DFT results

| compound | case | functional | remark | harmonic wavenumber (intensity-weighted mean) [cm-1] |
|---|---|---|---|---|
| α-cristobalite SiO2(101) with 4.9 single silanols per nm² | band of the umbrella of CH3 bonded to N (mixed with the antisymmetric deformation of CH3 bonded to N; 6 modes per cell) at the reacting site after the step Zr-O-H* + Hf(NMe2)4 → Zr-O-Hf(NMe2)3* + HNMe2 (earlier: ZrCl4 binds at O-H and loses Cl as HCl, then H2O replaces the grafted group's Cl with OH, releasing HCl (three times)), 1.6 nm² cell | rev-vdW-DF2 | such values missed their lab check in r2SCAN+rVV10; the product may have lower forms | 1411 |